DFT results

compound & symmetry & system & theory & substitution energy E$_{sub}$ [eV] \\
\hline
ordered RuGe$_{0.25}$Si$_{0.75}$ & P4/mmm & point defect As$_\text{Ge}$, 1-in-4 replacement & DFT-HSE06 & 0.84 \\
RhMgSb & F$\bar{4}$3m & point defect Sn$_\text{Mg}$, 1-in-8 replacement & TM & -0.10 \\
Ti$_{13}$Ba$_{2}$O$_{22}$ & Cmce & point defect S$_\text{O}$ (site 5 of 7), 1-in-44 replacement & SevenNet-l3i5 (machine-learned potential) & 4.15 \\
magnesium selenate & Pnma & point defect Zn$_\text{Mg}$, 1-in-8 replacement & DFT-r2SCAN & 3.18 \\